DFT results

r2SCAN+rVV10 run on P42/mnm ZnSb2O6(100) on I4/mmm Ba2SnO4(001) finished: interface separation energy = 0.493 J m⁻², minimum interfacial distance = 2.72 angstrom, dipole potential step across the interface = 2.08 eV
r2SCAN+rVV10 run on Na2S(111)/Sr2TiO4(001) stack finished: interface separation energy = 0.669 J m⁻², minimum interfacial distance = 2.25 angstrom, dipole potential step across the interface = -0.225 eV
r2SCAN+rVV10 run on Cmcm NbB(010) on F-43m BN(100) (remark: this method failed a lab check: work of separation) finished: interface separation energy = 4.41 J m⁻²
r2SCAN+rVV10 run on Al(110)/KTaO3(110) stack, fit 2 (remark: this method failed a lab check: work of separation) finished: interface separation energy = 1.51 J m⁻²
r2SCAN+rVV10 run on CaSe(100)/CuAlTe2(001) stack finished: interface separation energy = 0.239 J m⁻², minimum interfacial distance = 3.45 angstrom, dipole potential step across the interface = -0.307 eV
r2SCAN+rVV10 run on SiO2(110) (I-42d)/ScAlN2(010) [wurtzite (10-10)] stack, fit 3 finished: interface separation energy = 2.30 J m⁻², minimum interfacial distance = 1.70 angstrom, dipole potential step across the interface = 2.47 eV
r2SCAN+rVV10 run on SnO2(110)/Sr2Ta2O7(010) stack, fit 2 finished: interface separation energy = 0.517 J m⁻², minimum interfacial distance = 2.61 angstrom, dipole potential step across the interface = -0.238 eV
r2SCAN+rVV10 run on Ar(100)/Zn2V2O7(110) stack finished: interface separation energy = 0.169 J m⁻², minimum interfacial distance = 3.29 angstrom, dipole potential step across the interface = -0.279 eV
r2SCAN+rVV10 run on Rb2Se(110)/CuGaS2(101) stack finished: interface separation energy = 0.846 J m⁻², minimum interfacial distance = 2.34 angstrom, dipole potential step across the interface = -2.36 eV
r2SCAN+rVV10 run on BaWO4(101)/CuBS2(101) stack finished: interface separation energy = 0.855 J m⁻², minimum interfacial distance = 1.90 angstrom, dipole potential step across the interface = -1.79 eV
r2SCAN+rVV10 run on TiW(100) [bcc (100)]/WSi2(001) stack finished: interface separation energy = 5.36 J m⁻², minimum interfacial distance = 2.63 angstrom, Φ(film) − Φ(substrate) = -0.861 eV
r2SCAN+rVV10 run on Xe(100)/Ag3AsS3(11-20) stack finished: interface separation energy = 0.178 J m⁻², minimum interfacial distance = 3.27 angstrom, dipole potential step across the interface = -0.405 eV
r2SCAN+rVV10 run on MgS(100)/La2Si2O7(011) stack finished: interface separation energy = 0.816 J m⁻², minimum interfacial distance = 2.06 angstrom, dipole potential step across the interface = 3.03 eV
r2SCAN+rVV10 run on Co2FeAl(100)/LiCl(100) stack (remark: this method failed a lab check: work of separation) finished: interface separation energy = 0.489 J m⁻²
r2SCAN+rVV10 run on CsCl(110)/CuGaS2(101) stack finished: interface separation energy = 0.390 J m⁻², minimum interfacial distance = 2.25 angstrom, dipole potential step across the interface = -1.76 eV
r2SCAN+rVV10 run on CaF2(111)/LiF(100) stack finished: interface separation energy = 0.351 J m⁻², minimum interfacial distance = 1.95 angstrom, dipole potential step across the interface = 0.167 eV
r2SCAN+rVV10 run on ZrSi2(010)/CaS(100) stack (remark: this method failed a lab check: work of separation) finished: interface separation energy = 0.955 J m⁻²
r2SCAN+rVV10 run on I4/mmm PbF4(001) on Fm-3m LiF(100) finished: interface separation energy = 0.151 J m⁻², minimum interfacial distance = 2.54 angstrom, dipole potential step across the interface = 0.458 eV
r2SCAN+rVV10 run on TaN(10-11) (P-62m)/Li2Te(111) stack (remark: this method failed a lab check: work of separation) finished: interface separation energy = 0.906 J m⁻²
r2SCAN+rVV10 run on PtSi(011)/Cu(111) stack finished: interface separation energy = 2.77 J m⁻², minimum interfacial distance = 2.21 angstrom, Φ(film) − Φ(substrate) = 0.0969 eV
r2SCAN+rVV10 run on RbSmSe2(10-11)/GaAs(110) stack finished: interface separation energy = 0.192 J m⁻², minimum interfacial distance = 3.34 angstrom, dipole potential step across the interface = -0.730 eV
r2SCAN+rVV10 run on BeO(10-10)/MnTiO3(0001) stack finished: interface separation energy = 1.39 J m⁻², minimum interfacial distance = 1.85 angstrom, dipole potential step across the interface = 1.76 eV
r2SCAN+rVV10 run on Al(100)/BaTe(100) stack (remark: this method failed a lab check: work of separation) finished: interface separation energy = 0.548 J m⁻²
r2SCAN+rVV10 run on Rb2HgO2(001)/CdTe(100) stack finished: interface separation energy = 0.354 J m⁻², minimum interfacial distance = 2.13 angstrom, dipole potential step across the interface = -1.89 eV